* N2H4 adsorbed on amorphous HfO2 with 6.7 F per nm², molecular adsorption, coverage 0.84 nm⁻²: rev-vdW-DF2//r2SCAN+rVV10 (remark: not checked against measurements; one small patch, and a learned potential made the glass; the surface is metastable, as it has a lower form; a bond of the surface opens) E_slab+ads − E_slab − E_ads,free -1.66 eV
* pristine (10-10) facet of AlN, reaction PH3(g) → PH2* + H* (dissociative adsorption; PH2 goes to the Al atom and H to the N atom) at two top atoms that face each other across a trough (bare Al and bare N), calculated in a cell of 1.23 square nanometers: RPBE//r2SCAN+rVV10 (remark: r2SCAN+rVV10 missed its lab check on barriers) energy barrier relative to the adsorbed reactants 0.32 eV, energy of the transition state with respect to the infinitely separated reactants -0.27 eV, backward energy barrier 1.04 eV
* amorphous In-Ga oxide (In:Ga = 1:1), O atom (bonded to 2 In and 2 Ga; 2.86 Å from the defect) at interstitial H (charge -1; as H on metal; nearest metals In at 1.8 Å, In at 2.1 Å, Ga at 2.7 Å, In at 3.2 Å and Ga at 3.4 Å): HSE06 on r2SCAN geometries (remark: such values missed their lab check; a learned potential made the glass; usually not the lowest form at this charge; includes a lasting rearrangement of the glass; the sign means little, as η is near 1) ¹⁷O NMR quadrupolar coupling parameter C_Q 2.09 MHz
* H_i in the interfacial region of SiO2 on Si(001), d = 0.5 Å into Si, interface 1, q = +1: bonded to 2 Si, q = -1: bonded to 1 Si, EF at VBM of Si, referenced to H2 molecules: HSE06 (remark: one site in one model; its depth differs with its charge; not checked against measurements) E_f (q = +1) 0.58 eV, E_f (q = -1) 2.21 eV
* Ti(C5H7O2)(OH)3(H2O) + C5H8O2 = TiO(C5H7O2)2(H2O) + 2 H2O (aqueous), ligand, in any protonation state: acetylacetonate: ωB97M-V/SMD//B3LYP-D4 with 12 explicit outer waters (remark: not checked against measurements, and ωB97M-V/SMD's mean absolute error on binding constants is 2.5 log units) logarithm of the equilibrium constant (log_10 K) at 25 °C 4.0, ΔrG⦵(25 °C) -23.1 kJ mol⁻¹
* gaseous As(NEtMe)2(OH), name: bis(ethylmethylamino)(hydroxy)arsine: G0W0@ωB97X-D3(BJ)//ωB97X-D3(BJ) vertical ionization energy from occupied level 1 (counted from the HOMO, degenerate levels as one) 8.2 eV, vertical ionization energy from occupied level 2 (counted from the HOMO, degenerate levels as one) 8.7 eV, vertical ionization energy from occupied level 3 (counted from the HOMO, degenerate levels as one) 10.5 eV, vertical ionization energy from occupied level 4 (counted from the HOMO, degenerate levels as one) 11.1 eV, vertical ionization energy from occupied level 5 (counted from the HOMO, degenerate levels as one) 12.0 eV, vertical ionization energy from occupied level 6 (counted from the HOMO, degenerate levels as one) 12.3 eV
* 4H-silicon carbide, Be_{Si}-As_{Si} pair, 4H polytype, charge 0, spin 1/2, on the hexagonal site of Si and the quasi-cubic site of Si, about C1 symmetry, nucleus: Si with 4 C at 1.86 to 1.90 Å, 1.86 Å from the atom with the most spin, the highest in isotropic coupling's size of 3 such: HSE06 local spin population from Voronoi analysis 0.006 electrons, site-projected net spin of s character (PAW sphere) -0.003 electrons, atomic p spin population ρp (PAW sphere) -0.005 electrons, integrated d spin density inside the atomic PAW sphere 0.010 electrons
* amorphous LaAlO3, one H2 molecule, at one cell's bottleneck, in a ring of 2 Al, 4 La and 6 O atoms, centred 1.61 Å from the nearest atom of the undisturbed glass, closest contact H to O 1.61 Å: r2SCAN on r2SCAN+rVV10 geometries (remark: not checked against measurements; a learned potential made the glass; bonds of the glass change; for the intact gas, which may also react with the glass) permeation barrier (highest point on the lowest-barrier path through the glass, relative to the free gas) 1.55 eV, diffusion barrier (highest point on the lowest-barrier path through the glass, relative to the lowest-energy site) 1.43 eV